DFT results

[ωB97M-V//PBE0-D3(BJ)] the gas-phase reaction HfCp2(NH2)2 → HfCp2(NH2) + NH2 (remark: not checked against measurements): bond dissociation enthalpy, ΔH_298 = 364.6 kJ/mol, Gibbs free energy change of the reaction at 298 K and 1 bar = 317 kJ/mol, Gibbs free energy change of the reaction at 500 K and 1 bar = 286 kJ/mol, Gibbs free energy change of the reaction at 700 K and 1 bar = 256 kJ/mol
[rev-vdW-DF2] otherwise H-covered Si(001)-2×1, band of the wag of SiH2 bonded to two Si (mixed with the bend of SiH bonded to Cl and two Si; one mode per cell) at the reacting site before the step Cl* + H* → HCl(g) (with both atoms from the first of two neighbouring top atoms that aren't dimerised (SiH-Cl and SiH-H); each site atom also has an outer H), 2.4 nm² cell (remark: not checked against measurements): infrared band strength per cell for out-of-plane polarisation = 0.0 km/mol
[LAK ΔSCF on r²SCAN geometries] amorphous In-Ga-Zn oxide (In:Ga:Zn = 4:2:3), Ga atom (neighbours O at 1.80, 1.83, 1.85 and 1.86 Å; nearest metal Ga at 2.97 Å), defect-free, quenched sample 5 (remark: not checked against measurements; a learned potential made the glass): Ga 2p chemical shift in binding energy, referenced to the average of all Ga sites in the defect-free film = -0.63 eV
[DD-PBE0 on HSE06 geometries] α-Al2O3, O-site N paired with O-site N, charge +1, spin 1/2, about C1 symmetry, nucleus: O with 4 Al at 1.83 to 2.03 Å, 2.87 Å from the atom with the most spin: ¹⁷O isotropic hyperfine coupling constant = -6.37 MHz, anisotropic ¹⁷O hyperfine coupling constant b (A∥ = a + 2b) = -2.91 MHz, ¹⁷O NQCC = 2.27 MHz, N↑ − N↓ in the atom's Voronoi cell = 0.016 electrons
[harmonic transition-state theory on r²SCAN+rVV10//rev-vdW-DF2] the reaction Mo((CH3)3CN)Cl* → Mo((CH3)3CN)* + Cl* on Mo(110) (remark: the same calculation in rev-vdW-DF2 missed its lab check on barriers; a bond is so stretched that an adsorbate may be little more than its pieces; a ligand is bound by another atom than usual): lg(k_rev/s⁻¹) at 300 °C, site-normalised, unit coverages = 7.7
[CCSD(T)//ωB97X-D3(BJ)] gas-phase dissociative ionization e⁻ + AsHEt → AsH⁺ + C2H5 + 2 e⁻ (remark: not checked against measurements): thermodynamic threshold energy at 0 K = 11.88 eV
[DFT-HSE06] substitutional nitrogen impurity (N_O) in low-density (5.53 g cm⁻³) amorphous InGaZnO4, site: O, original coordination: 2 Ga (1.81, 1.90 Å) + 1 In (2.14 Å), Fermi level: CBM, reference states: ½N2 and ½O2 (remark: a learned potential made the glass; not checked against measurements, and a related check on crystals missed; a single hole may be bound too weakly; one site in one model): E_f (q = 0) = 4.63 eV
[r²SCAN-D4//ωB97X-D3(BJ)] gaseous Ru(C2H4), name: (ethylene)ruthenium (remark: not checked against measurements): ionisation energy (vertical) = 6.97 eV, adiabatic ionization energy = 6.91 eV, vertical electron affinity = 0.55 eV, AEA = 0.57 eV, VDE (anion) = 0.55 eV
[r²SCAN+rVV10] single Cu adatom on Ru(0001) with Sn in a quarter of its top layer (remark: this method missed its lab check on metal adatoms; the slab's magnetism may be an artefact; the added element's arrangement is assumed): atomic adsorption energy with respect to the isolated atom (negative means binding) = -3.347 eV
[HISS] beta-Si3N4 [P63/m, no. 176], N-site Se, 3-fold Si-coordinated N site, mean distance 1.74 Å, total magnetic moment 1 μB for q = -2 and 0 μB for q = -3 (remark: it has rearranged away from the named sites; one charge is never the lowest (negative U); such values missed their lab check): vertical emission energy for recombination of a conduction band electron with the defect in charge state -2 = 0.38 eV, vertical photoionisation energy for electron release from charge state -3 = 3.09 eV, E_em^vert (h⁺ capture, initial q = -3) = 3.53 eV, vertical valence-band-to-defect transition energy, initial charge -2 = 6.24 eV
[ωB97M-V/SMD//B3LYP-D4 with 12 explicit outer waters plus a DLPNO-CCSD(T) correction found without them] acid dissociation [Au(OH)2(H2O)2]⁺ ⇌ [Au(OH)3(H2O)] + H⁺ in water (remark: the same calculation in ωB97M-V/SMD missed its lab check; the method's mean absolute error on like measurements is 1.9 log units): acid ionization constant (pK_a) at 25 °C = 2.5
[DFT-r2SCAN] gallium zinc oxide (amorphous, 5 Ga per 1 Zn), Ga atom (bonded to 5 O; 3.97 Å from the defect) at interstitial H (charge +1; as a hydroxyl; nearest metals Zn at 2.4 Å, Ga at 2.6 Å, Ga at 2.6 Å, Zn at 2.8 Å and Zn at 2.8 Å) (remark: such values missed their lab check; a learned potential made the glass): C_Q(⁷¹Ga) = 23.2 MHz, asymmetry η_Q of the quadrupole coupling tensor = 0.35
[RPBE//rev-vdW-DF2] reaction Ir(EtCp)(cod)* → Ir(cyclo[C(CHCH3)CHCHCHCH])(cod)* + H* on Ir(111), cod: 1,5-cyclooctadiene: E_TS − E(gas-phase reactant) = 1.36 eV
[PBEsol ΔSCF on r²SCAN geometries] CuAu-I ordered InGaAs2 [P-4m2], Cu on Ga's site, In and Ga in alternate (001) planes (the real alloy is mostly random), charge -2, atom: Ga with 4 As at 2.43 to 2.50 Å, 4.1 Å from the defect (remark: such values missed their lab check, which had only other elements; one k-point can split like atoms by about 0.3 eV): Ga 2p core-level shift relative to the perfect crystal = -0.49 eV
[PBEsol on r²SCAN+rVV10 geometries] Ba-substituted perovskite SrTiO3 (1 Ba on Sr sites per 4 formula units), (110) film at -2% biaxial strain, space group Pmm2, pseudocubic axes a ≤ b (remark: not checked against measurements; for one orientation of the dopants; its symmetry isn't settled): average BEC of Ti along a = 6.82 e, avg. Ti Born effective charge (BEC, bb component) = 6.82 e, Born effective charge along c averaged over all Ti ions = 7.32 e, average BEC of O along a = -3.15 e, avg. O Born effective charge (BEC, bb component) = -3.15 e, Born effective charge along c averaged over all O ions = -3.31 e
[DFT-r2SCAN] HfSiO4 [I41/amd, no. 141], Si-site P paired with an interstitial H atom, charge -2, C1 symmetry, atom: the defect's P, with 3 O and 1 Si as neighbours (remark: the structure may be metastable in r2SCAN): largest eigenvalue of the on-site force-constant matrix (all other atoms held fixed) = 60.2 eV/Å², second-largest eigenvalue of the single-atom Hessian (all other atoms frozen) = 39.1 eV/Å², minimum principal value of the onsite force-constant tensor Φ_ii (all other atoms clamped) = 36.6 eV/Å²
[PBE0-D3(BJ)] gaseous TaCl2(OiPr)3: μ = 1.78 D, HOMO level = -8.17 eV, calculated H-L gap = 6.73 eV, E_ZPE = 780.6 kJ/mol, S° at T = 298 K = 661 J/(mol K), harmonic frequency of the mode with the highest IR intensity = 1047 cm⁻¹
[rev-vdW-DF2//r²SCAN+rVV10] 4H-SiC(0001), with one H on each top Si atom, after adsorbing 2.0 O per nm², 0.98 nm² cell (remark: a rebuilt layer, which a real surface needn't reach; on the hexagonally stacked one of this polytype's two terraces; r2SCAN+rVV10 missed its lab check on level shifts): modification-induced vacuum level shift, measured against the potential deep inside the slab = -0.26 eV
[ωB97M-V//ωB97X-D3(BJ)] IrCl3 + BH3 → IrHCl2 + BH2Cl (gas-phase ligand exchange) (remark: not checked against measurements; strong spin-orbit coupling is left out): ΔH of reaction at 298 K = -128.6 kJ/mol, ΔG of reaction at 100 °C and 1 bar = -133.6 kJ/mol, ΔG of reaction at 200 °C and 1 bar = -135.1 kJ/mol, ΔG of reaction at 300 °C and 1 bar = -136.5 kJ/mol, ΔG of reaction at 400 °C and 1 bar = -138.0 kJ/mol
[RPBE + transition-state theory with r²SCAN vibrations] Al3Os2 [I4/mmm, no. 139], at stoichiometry (remark: the same calculation in r2SCAN missed its lab check on diffusion in compounds; a lower path may exist; uses lower magnetic states in which it wasn't relaxed): activation energy for net-transport (non-tracer) diffusion of whole formula units along the c axis at 300 °C = 5.40 eV, common logarithm of the c-axis net-transport diffusivity (not the tracer value) of whole formula units in cm²/s at 100 °C = -72.8, common logarithm of the c-axis net-transport diffusivity (not the tracer value) of whole formula units in cm²/s at 300 °C = -47.6, common logarithm of the c-axis net-transport diffusivity (not the tracer value) of whole formula units in cm²/s at 400 °C = -40.5
[PBEsol on HSE06 geometries] zincblende Si0.5Ge0.5 [F-43m, no. 216], interstitial F atom, an ordered alloy, charge 0, spin 1/2, about Cs symmetry, nucleus: Si with 4 Ge at 2.38 to 2.40 Å, 5.51 Å from the atom with the most spin, mean of 2 alike (remark: this charge is never the stable one): N↑ − N↓ in the atom's Voronoi cell = 0.022 electrons
[DFT-r2SCAN] peroxide O-O dimer (self-trapped holes, defect charge +2) in amorphous In-Ga-O (2:1 In:Ga), on atoms within a few Å of an O site at the VBM, initially bonded to Ga (1.81 Å), In (2.08 Å) and In (2.14 Å) (remark: a learned potential made the glass; not checked against measurements, and a related check on crystals missed; a single hole may be bound too weakly; one site in one model): correlation energy U including structural relaxation = -0.66 eV
[r²SCAN-D4//ωB97X-D3(BJ)] the gas-phase dissociation OCH3 → CH3 + O, parent molecule: methoxy radical (remark: not checked against measurements): 0 K bond dissociation energy = 3.89 eV
[HSE06 on r²SCAN geometries] amorphous Ga-Zn oxide (Ga:Zn = 1:5), Ga atom (bonded to 4 O; 3.99 Å from the defect) at an O vacancy holding two H (charge 0; as two H on metals; the missing O was bonded to 2 Ga and 1 Zn; nearest metals Ga at 1.7 Å, Zn at 1.9 Å, Ga at 2.9 Å, Zn at 3.4 Å and Zn at 3.6 Å) (remark: such values missed their lab check; a learned potential made the glass; includes a lasting rearrangement of the glass): C_Q(⁷¹Ga) = 21.8 MHz